Calculated properties

MACE-MPA-0 (machine-learned potential) predicts that TaNbO₅ (tantalum niobium oxide) [No. 6] ((001) plane strained biaxially by +1.5%, remaining dimensions unchanged) (remark: doubtful) has a strain energy per atom of 9.789 meV atom⁻¹ and an average in-plane normal stress (+ tensile, − compressive) of 7.035 GPa.
DFT-r2SCAN predicts that MoPtNiAl3 [Amm2] (+1.2% uniaxial strain along [100]) has a unit-cell parameter a of 3.522 Å, a b-axis lattice constant of 3.892 Å, a c-axis lattice parameter of 12.13 Å, a D_calc of 8.604 g/cm³, a mean NN distance of 2.607 Å and a distance from molybdenum to the closest atom in its first coordination shell of 2.624 Å.
DFT-PBEsol gives Cd₅HgS₆ (cadmium mercury sulfide) [No. 156] a CBM effective mass of 0.09 m_e.
DFT (LDA) predicts that NaTiSSe [Pmm2] (+3% biaxial strain in the (001) plane, other dimensions held) has a mean NN distance of 2.463 Å, a distance from sodium to the closest atom in its first coordination shell of 2.744 Å and a maximum first-shell Na–neighbour separation r_max of 2.864 Å.
revTPSS predicts that SrCaAl₄Si₄ (strontium calcium aluminum silicide) [No. 10] (-1% isotropic strain within the (001) plane) (remark: doubtful) has a mean density of states in a window of roughly ±0.2 eV centred on E_F of 0.109 states/eV per atom.
MACE-MPA-0 (machine-learned potential) predicts that ZrTi₃O₈ (zirconium titanium oxide) [No. 21] (uniaxial [010] strain of +0.5%) has a cell volume per atom of 12.6 A^3/atom.
SevenNet-0+D3(BJ) (machine-learned potential) gives Cd1 Hg1 S1 Te1 [No. 156] (remark: without LO-TO splitting) a top zone-centre optical mode of 248 1/cm.
PET-MAD-S 1.6 (machine-learned potential) predicts that Ga2 N1 P1 [No. 8] has a cell volume per atom of 15.4 A^3/atom.
DFT-PBE gives a two-dimensional structure of tin monosulfide a CBM effective mass of 0.94 m_e.
CHGNet 0.3.0+D3(BJ) (machine-learned potential) gives Cd₂MnS₃ (cadmium manganese sulfide) [No. 44] a cell volume per atom of 23.5 A^3/atom.
DFT (LDA) predicts that Pb₂ScTaS₆ (lead scandium tantalum sulfide) [No. 51] has a CBM effective mass of 0.39 m_e.
LAK predicts that high tridymite (silica) (uniaxial [112̄0] strain of -1.2%) (remark: doubtful) has a directional harmonic mean hole mass ⟨1/m_h*⟩⁻¹ of 1.472 m_e.